First-principles data

Task: estimate the PBEsol on HSE06 geometries result for the point defect Cr_Si in zinc-blende Si0.5Ge0.5 (an ordered alloy, charge 0, spin 1, about Td symmetry, nucleus: Ge with 4 Si at 2.40 Å, 6.05 Å from the atom with the most spin, mean of 12 alike) (remark: may be spin-contaminated).
Answer: net spin on the atom (in its Voronoi cell) -0.011 electrons

Task: estimate the r²SCAN on HSE06 geometries result for F_O–N_O in HfSiO4 in I41/amd (charge -1, spin 1/2, about Cs symmetry, nucleus: F with 2 Hf at 2.04 to 2.29 Å, part of the defect, 2.57 Å from the atom with the most spin) (remark: this charge is never the stable one).
Answer: net spin on the atom (in its Voronoi cell) 0.000 electrons

Task: estimate the PBEsol on HSE06 geometries result for Mg_In–F_i in bixbyite In2O3 in Ia-3 (charge -1, spin 1/2, on the In site with 6 O at a mean 2.18 Å, about C1 symmetry, nucleus: F with 2 In at 2.13 to 2.16 Å and 1 O at 2.33 Å, part of the defect, 2.33 Å from the atom with the most spin) (remark: a lower, rearranged state exists).
Answer: net spin on the atom (in its Voronoi cell) 0.071 electrons

Task: estimate the PBEsol on HSE06 geometries result for Mg_In–P_In in cubic InP in F-43m (charge 0, spin 1/2, about C1 symmetry, nucleus: In with 4 P at 2.55 to 2.60 Å, 6.38 Å from the atom with the most spin).
Answer: net spin on the atom (in its Voronoi cell) 0.011 electrons

Q: What does r²SCAN on HSE06 geometries give for B_C–Si_C in 4H-SiC (4H polytype, charge 0, spin 1/2, on the quasi-cubic site of C and the quasi-cubic site of C, about C1 symmetry, nucleus: Si with 3 C at 1.88 to 1.89 Å and 1 B at 1.98 Å, 1.98 Å from the atom with the most spin)?
A: The net spin on the atom (in its Voronoi cell) is 0.081 electrons.

Task: estimate the PBEsol on HSE06 geometries result for In_Ge–V_Ge in diamond-cubic Ge (at the measured lattice, charge 0, spin 1/2, about C2h symmetry, nucleus: Ge with 3 Ge at 2.46 to 2.50 Å and 1 In at 2.87 Å, with the most spin, mean of 2 alike) (remark: probably depends on the cell's size; sensitive to the k-mesh).
Answer: net spin on the atom (in its Voronoi cell) 0.064 electrons

Q: What does PBEsol on HSE06 geometries give for N_O–Ti_Hf in m-HfO2 (charge 0, spin 1/2, on the O site with 3 Hf at a mean 2.08 Å, about C1 symmetry, nucleus: Hf with 6 O at 2.04 to 2.24 Å and 1 N at 2.16 Å, 2.16 Å from the atom with the most spin) (remark: this charge is never the stable one)?
A: The net spin on the atom (in its Voronoi cell) is 0.005 electrons.

Task: estimate the HSE06 result for the point defect Ca_i in Si-I (charge 0, spin 1, about C3v symmetry, nucleus: Si with 4 Si at 2.36 Å, 7.07 Å from the atom with the most spin, mean of 6 alike) (remark: probably depends on the cell's size).
Answer: net spin on the atom (in its Voronoi cell) 0.005 electrons, net s spin on the atom (in its PAW sphere) 0.002 electrons and net p spin on the atom (in its PAW sphere) -0.001 electrons

Q: What does r²SCAN on HSE06 geometries give for the point defect N_O in ZrSiO4 in I41/amd (charge +2, spin 1/2, about C1 symmetry, nucleus: Si with 3 O at 1.59 to 1.60 Å and 1 N at 1.83 Å, 1.83 Å from the atom with the most spin) (remark: a lower, rearranged state exists)?
A: The net spin on the atom (in its Voronoi cell) is -0.003 electrons.

Q: What does PBEsol on HSE06 geometries give for the point defect Ni_Y in cubic Y2O3 (charge -1, spin 1, on the Y site with 6 O at a mean 2.28 Å, about S6 symmetry, nucleus: Y with 6 O at 2.22 to 2.36 Å, 3.97 Å from the atom with the most spin, mean of 6 alike)?
A: The net spin on the atom (in its Voronoi cell) is 0.003 electrons.

Q: What does r²SCAN on HSE06 geometries give for N_O–N_O in rutile SnO2 in P42/mnm (charge -1, spin 1/2, about Cs symmetry, nucleus: Sn with 1 N at 2.02 Å and 5 O at 2.08 to 2.10 Å, 4.18 Å from the atom with the most spin, mean of 2 alike)?
A: The net spin on the atom (in its Voronoi cell) is 0.000 electrons.

Task: estimate the PBEsol on HSE06 geometries result for Fe_Ga–Li_Ga in wurtzite GaN (charge -2, spin 5/2, about Cs symmetry, nucleus: Fe with 4 N at 1.88 to 2.02 Å, part of the defect and with the most spin).
Answer: net spin on the atom (in its Voronoi cell) 3.796 electrons